Calculated properties

formula  space group  method  excess of the least direct gap over the band gap by DD-r2SCANH [eV]
zinc-blende AlP  F-43m  DD-r²SCANH  2.02
ilmenite magnesium metastannate  -  DD-r²SCANH with spin-orbit coupling  0.21
Ag$_{2}$Ga$_{2}$Te$_{3}$Se  C2, no. 5  DD-r²SCANH with spin-orbit coupling  0.00
Sc4TiO8  Amm2  DD-r²SCANH  0.00
ordered Hg0.5Zn0.5BeTe2  P-4m2, No. 115  DD-r²SCANH with spin-orbit coupling  0.48
RbBaSnNbO$_{6}$  P4/nmm, no. 129  DD-r²SCANH with spin-orbit coupling  0.04
BiGaO$_{3}$  R3c, no. 161  DD-r²SCANH with spin-orbit coupling  0.18
InOBr  I4/m  DD-r²SCANH with spin-orbit coupling  0.00